Calculations on ZrTi4N5 in I4/mmm with r²SCAN yield a D_calc of 5.802 g/cm³, a mean NN distance of 2.097 Å, a cell parameter a of 3.058 Å, a c-axis lattice parameter of 21.59 Å and an average distance from the Zr site to its 6 nearest neighbors of 2.191 Å.